Simulation summary

According to HSE06, Pt on Si's site in α-Si3N4 [P31c] (on the 6c site with 4 N neighbours at a mean 1.74 Å, with the pure elements as reservoirs) (remark: a hybrid suits this metal reservoir poorly; not checked against measurements) has a formation energy at the VBM for charge state -2 of 14.39 eV, a formation energy at the VBM for charge state -3 of 18.73 eV and a formation energy at the VBM for charge state -4 of 23.29 eV.
According to r²SCAN with HSE06 band edges, the Al<sub>Si</sub> defect in 3C-SiC [#216] (in the growth that favours it most, with chemical potentials relative to the elements of -0.38 eV for Al and -0.59 eV for Si) (remark: not checked against measurements) has a formation energy at the VBM for charge state -1 of 2.24 eV and a formation energy with the Fermi level at midgap of 1.13 eV.
According to r²SCAN with HSE06 band edges, Cu on C's site in C [Fd-3m] (in the growth that favours it most, with chemical potentials relative to the elements of 0 eV for Cu and 0.12 eV for C) (remark: not converged with the cell's size; an unsure finite-size correction; not checked against measurements) has a formation energy at the VBM for charge state -3 of 22.06 eV.
According to r²SCAN with HSE06 band edges + a hydrogenic model with r²SCAN's band mass, the Si<sub>i</sub> defect in GaInZnO<sub>4</sub> [#160] (in the growth that favours it most, with chemical potentials relative to the elements of -3.15 eV for Si) (remark: a lower state may be missing; not checked against measurements) has a formation energy at the VBM for charge state +1 of 1.42 eV and a formation energy at the VBM for charge state 0 of 4.42 eV.
At the r²SCAN with HSE06 band edges level, the Li<sub>Zr</sub> defect in ZrO<sub>2</sub> [#29] (in the growth that favours it most, with chemical potentials relative to the elements of -2.74 eV for Li and -8.99 eV for Zr) (remark: not checked against measurements) shows a formation energy at the VBM for charge state +1 of 3.55 eV, a formation energy at the VBM for charge state 0 of 4.51 eV, a formation energy at the VBM for charge state -1 of 5.63 eV, a formation energy at the VBM for charge state -2 of 7.49 eV, a formation energy at the VBM for charge state -3 of 8.84 eV and a formation energy with the Fermi level at midgap of 0.59 eV.
According to r²SCAN with HSE06 band edges, the In<sub>Zr</sub> defect in ZrHfO<sub>4</sub> [#4] (an ordered alloy, in the growth that favours it most, with chemical potentials relative to the elements of -2.98 eV for In and -9.04 eV for Zr) (remark: not checked against measurements) has a formation energy at the VBM for charge state +1 of 1.22 eV, a formation energy at the VBM for charge state -1 of 2.78 eV and a formation energy with the Fermi level at midgap of -0.08 eV.
At the r²SCAN with HSE06 band edges level, interstitial Ar in HfO2 [Pca21] (in the growth that favours it most, with chemical potentials relative to the elements of 0 eV for Ar) (remark: a lower state may be missing; not checked against measurements) shows a formation energy at the VBM for charge state +1 of 6.13 eV, a formation energy at the VBM for charge state 0 of 7.38 eV, a formation energy at the VBM for charge state -1 of 12.37 eV, a formation energy at the VBM for charge state -2 of 17.39 eV and a formation energy with the Fermi level at midgap of 7.38 eV.
According to r²SCAN with HSE06 band edges + a polaron self-interaction correction, the Be<sub>Al</sub> defect in wurtzite AlN [#186] (in the growth that favours it most, with chemical potentials relative to the elements of -1.33 eV for Be and -2.23 eV for Al) (remark: not checked against measurements) has a formation energy at the VBM for charge state 0 of 2.42 eV.
At the r²SCAN with HSE06 band edges level, B on Si's site in alpha-quartz SiO2 [P3221] (in the growth that favours it most, with chemical potentials relative to the elements of -4.7 eV for B and -6.86 eV for Si) (remark: not converged with the cell's size; not checked against measurements) shows a formation energy at the VBM for charge state +2 of 1.93 eV.